{"compound": "RhNi3", "space_group": "P63/mmc", "method": "GGA-PBEsol", "volume [Å³ per atom]": 11}